Compound	Symmetry	System	Theory	Result
WNi5PtCu5	Cm, monoclinic	-	SevenNet-l3i5 (machine-learned potential)	E_form -0.06 eV/atom
AgCu	P4/nmm	(101) surface, 8.3 Å film	HISS	vacuum work function 4.18 eV